Within rev-vdW-DF2, the reaction 5/13 Al3Ta(s) + AlH(CH3)2(g) → 7/13 Al4C3(s) + 5/13 TaC(s) + 7/2 H2(g) (remark: this method missed its lab check, putting depositions too far uphill) is found to have an electronic reaction energy ΔEr of -0.51 eV, a reaction free energy ΔG(T = 200 °C, pi = 1 bar for each gas) of -1.95 eV, a reaction free energy ΔG(T = 300 °C, pi = 1 bar for each gas) of -2.14 eV and a reaction free energy ΔG(T = 400 °C, pi = 1 bar for each gas) of -2.34 eV.
Within RPBE//rev-vdW-DF2, the reaction Ru(C2H5)Cp(CO)2(g) + 2 H2(g) → Ru(s) + 7/2 C2H4(g) + 2 CO(g) (remark: this method missed its lab check, putting depositions too far uphill) is found to have an electronic reaction energy ΔEr of 1.82 eV, a reaction free energy ΔG(T = 200 °C, pi = 1 bar for each gas) of -0.26 eV, a reaction free energy ΔG(T = 300 °C, pi = 1 bar for each gas) of -0.70 eV and a reaction free energy ΔG(T = 400 °C, pi = 1 bar for each gas) of -1.13 eV.
Within r²SCAN+rVV10//rev-vdW-DF2, the deposition of Mo(s) from MoF₅(g) and 5/4 CH₃OH(g), releasing 5/4 CO(g) and 5 HF(g) (remark: this method missed its lab check, putting depositions too far uphill) is found to have an electronic reaction energy ΔEr of 3.09 eV, a reaction free energy ΔG(T = 200 °C, pi = 1 bar for each gas) of 0.43 eV, a reaction free energy ΔG(T = 300 °C, pi = 1 bar for each gas) of -0.08 eV and a reaction free energy ΔG(T = 400 °C, pi = 1 bar for each gas) of -0.59 eV.
the reaction Ir(acac)3(g) + 24 N2O(g) → Ir(s) + 15 CO2(g) + 21/2 H2(g) + 24 N2(g) (acac: acetylacetonate) was studied in r²SCAN+rVV10//rev-vdW-DF2 (remark: this method missed its lab check, putting depositions too far uphill), where its electronic reaction energy ΔEr equals -53.99 eV, its reaction free energy ΔG(T = 200 °C, pi = 1 bar for each gas) equals -73.34 eV, its reaction free energy ΔG(T = 300 °C, pi = 1 bar for each gas) equals -76.71 eV and its reaction free energy ΔG(T = 400 °C, pi = 1 bar for each gas) equals -80.14 eV.
the gas-to-solid reaction forming one NiSi₂(s) from Ni(PF₃)₄(g) and 6 SiH₂I₂(g), with 4 SiHI₃(g), 4 PF₃(g) and 4 H₂(g) as by-products was studied in r²SCAN+rVV10//rev-vdW-DF2 (remark: this method missed its lab check, putting depositions too far uphill), where its electronic reaction energy ΔEr equals 1.23 eV, its reaction free energy ΔG(T = 200 °C, pi = 1 bar for each gas) equals -2.08 eV, its reaction free energy ΔG(T = 300 °C, pi = 1 bar for each gas) equals -2.69 eV and its reaction free energy ΔG(T = 400 °C, pi = 1 bar for each gas) equals -3.30 eV.
the reaction Pt(acac)2(g) + SiH3CH3(g) → PtSi(s) + 2 CH3C(O)CHCCH2(g) + HCHO(g) + 2 H2(g) + H2O(g) (acac: acetylacetonate) was studied in optB88-vdW//rev-vdW-DF2 (remark: this method missed its lab check, putting depositions too far uphill), where its electronic reaction energy ΔEr equals 3.05 eV, its reaction free energy ΔG(T = 200 °C, pi = 1 bar for each gas) equals -0.44 eV, its reaction free energy ΔG(T = 300 °C, pi = 1 bar for each gas) equals -1.07 eV and its reaction free energy ΔG(T = 400 °C, pi = 1 bar for each gas) equals -1.70 eV.
the reaction Rh(EtCp)(CO)2(g) + 37/2 O3(g) → Rh(s) + 7 CO2(g) + 2 CO(g) + 37/2 O2(g) + 9/2 H2O(g) was studied in RPBE//rev-vdW-DF2 (remark: this method missed its lab check, putting depositions too far uphill), where its electronic reaction energy ΔEr equals -63.56 eV, its reaction free energy ΔG(T = 200 °C, pi = 1 bar for each gas) equals -71.92 eV, its reaction free energy ΔG(T = 300 °C, pi = 1 bar for each gas) equals -73.71 eV and its reaction free energy ΔG(T = 400 °C, pi = 1 bar for each gas) equals -75.45 eV.
Within r²SCAN+rVV10//rev-vdW-DF2, the reaction Co(acac)3(g) + 2 SiH4(g) → CoSi2(s) + 6 C2H4(g) + 3 CO2(g) + 5/2 H2(g) (acac: acetylacetonate) (remark: this method missed its lab check, putting depositions too far uphill) is found to have an electronic reaction energy ΔEr of 3.36 eV, a reaction free energy ΔG(T = 200 °C, pi = 1 bar for each gas) of -3.06 eV, a reaction free energy ΔG(T = 300 °C, pi = 1 bar for each gas) of -4.31 eV and a reaction free energy ΔG(T = 400 °C, pi = 1 bar for each gas) of -5.55 eV.
Within RPBE//rev-vdW-DF2, the reaction 1/2 [RhCl(PF3)2]2(g) + 3/2 SiH2Cl2(g) → RhSi(s) + 2 PF3(g) + 1/2 SiCl2(g) + 3 HCl(g) (remark: this method missed its lab check, putting depositions too far uphill) is found to have an electronic reaction energy ΔEr of 1.42 eV, a reaction free energy ΔG(T = 200 °C, pi = 1 bar for each gas) of -1.21 eV, a reaction free energy ΔG(T = 300 °C, pi = 1 bar for each gas) of -1.70 eV and a reaction free energy ΔG(T = 400 °C, pi = 1 bar for each gas) of -2.20 eV.
Within RPBE//rev-vdW-DF2, the reaction 10/3 RhAl(s) + [RhCl(CO)2]2(g) → 4/3 Al2O3(s) + 16/3 Rh(s) + 4 C(s) + 1/3 [AlCl3]2(g) (remark: this method missed its lab check, putting depositions too far uphill) is found to have an electronic reaction energy ΔEr of -6.55 eV, a reaction free energy ΔG(T = 200 °C, pi = 1 bar for each gas) of -4.99 eV, a reaction free energy ΔG(T = 300 °C, pi = 1 bar for each gas) of -4.68 eV and a reaction free energy ΔG(T = 400 °C, pi = 1 bar for each gas) of -4.37 eV.
Within r²SCAN+rVV10//rev-vdW-DF2, the net deposition reaction TaCl₅ (g) + 9⁄2 Si₂H₆ (g) -> TaSi₂ (s) + 5⁄2 SiCl₂ (g) + 9⁄2 H₂ (g) + 9⁄2 SiH₄ (g) (remark: this method missed its lab check, putting depositions too far uphill) is found to have an electronic reaction energy ΔEr of 2.01 eV, a reaction free energy ΔG(T = 200 °C, pi = 1 bar for each gas) of -1.57 eV, a reaction free energy ΔG(T = 300 °C, pi = 1 bar for each gas) of -2.24 eV and a reaction free energy ΔG(T = 400 °C, pi = 1 bar for each gas) of -2.90 eV.
the process that consumes MoCl₄(g) and 3 SiH₃N(CH₃)₂(g) to deposit MoSi₂(s) and evolve SiCl₄(g), 3 CH₃NCH₂(g) and 6 H₂(g) was studied in RPBE//rev-vdW-DF2 (remark: this method missed its lab check, putting depositions too far uphill), where its electronic reaction energy ΔEr equals 0.11 eV, its reaction free energy ΔG(T = 200 °C, pi = 1 bar for each gas) equals -3.72 eV, its reaction free energy ΔG(T = 300 °C, pi = 1 bar for each gas) equals -4.38 eV and its reaction free energy ΔG(T = 400 °C, pi = 1 bar for each gas) equals -5.04 eV.
the reaction 1/2 Ru(s) + RuOF4(g) → 1/2 RuO2(s) + RuF4(g) was studied in optB88-vdW//rev-vdW-DF2 (remark: this method missed its lab check, putting depositions too far uphill), where its electronic reaction energy ΔEr equals -0.16 eV, its reaction free energy ΔG(T = 200 °C, pi = 1 bar for each gas) equals -0.26 eV, its reaction free energy ΔG(T = 300 °C, pi = 1 bar for each gas) equals -0.28 eV and its reaction free energy ΔG(T = 400 °C, pi = 1 bar for each gas) equals -0.30 eV.
the reaction 5 Al(C2H5)3(g) + 4 Ti(CH3)Cl3(g) → TiAl(s) + 4 Al(C2H5)2(CH3)(g) + 3 TiCl4(g) + 7/2 C2H4(g) + 7/2 C2H6(g) was studied in rev-vdW-DF2 (remark: this method missed its lab check, putting depositions too far uphill), where its electronic reaction energy ΔEr equals -0.38 eV, its reaction free energy ΔG(T = 200 °C, pi = 1 bar for each gas) equals -3.49 eV, its reaction free energy ΔG(T = 300 °C, pi = 1 bar for each gas) equals -4.11 eV and its reaction free energy ΔG(T = 400 °C, pi = 1 bar for each gas) equals -4.71 eV.
the reaction 6 Al(C2H5)3(g) + 1/2 [ScBr3]2(g) → Al3Sc(s) + 3 Al(C2H5)2Br(g) + 6 C2H4(g) + 6 C2H6(g) was studied in rev-vdW-DF2 (remark: this method missed its lab check, putting depositions too far uphill), where its electronic reaction energy ΔEr equals 0.58 eV, its reaction free energy ΔG(T = 200 °C, pi = 1 bar for each gas) equals -4.57 eV, its reaction free energy ΔG(T = 300 °C, pi = 1 bar for each gas) equals -5.58 eV and its reaction free energy ΔG(T = 400 °C, pi = 1 bar for each gas) equals -6.56 eV.
Within optB88-vdW//rev-vdW-DF2, the reaction Al(C2H5)3(g) + Co(CO)3(NO)(g) → CoAl(s) + 3 C2H4(g) + 3 CO(g) + 3/2 H2(g) + NO(g) (remark: this method missed its lab check, putting depositions too far uphill) is found to have an electronic reaction energy ΔEr of 5.28 eV, a reaction free energy ΔG(T = 200 °C, pi = 1 bar for each gas) of 0.60 eV, a reaction free energy ΔG(T = 300 °C, pi = 1 bar for each gas) of -0.25 eV and a reaction free energy ΔG(T = 400 °C, pi = 1 bar for each gas) of -1.09 eV.